Simulation summary

At the r²SCAN+rVV10 level, Ra2NpS6 [P42/nmc] shows a formation energy from the elements of -1.74 eV per atom.
At the DFT-r2SCAN level, Pa3As4 [I-43d] shows a N_6d(E$_{F}$) of Pa in states/(eV·Pa atom) of 0.38, a N_5f(E$_{F}$) of Pa in states/(eV·Pa atom) of 2.58, a N_4s(E$_{F}$) of As in states/(eV·As atom) of 0.002 and a N_4p(E$_{F}$) of As in states/(eV·As atom) of 0.038.
According to r²SCAN shifted to the HSE06 gap, clinopyroxene zinc metasilicate has a direct optical absorption onset E$_{onset}$ at 1 μm⁻¹ of 6.12 eV, a calculated offset of the absorption onset above the band gap of 0.57 eV, a direct optical absorption onset E$_{onset}$ at 10 μm⁻¹ of 7.24 eV, a coefficient of direct absorption for 589 nm light of 0.00 per μm and a photovoltaic efficiency limit of a 0.5 μm film from direct optical transitions of 0.0 %.
At the r²SCAN+rVV10 level, triclinic BaAg$_{2}$GeTeSe$_{3}$ [#1] shows a formation energy from the elements of -0.77 eV per atom.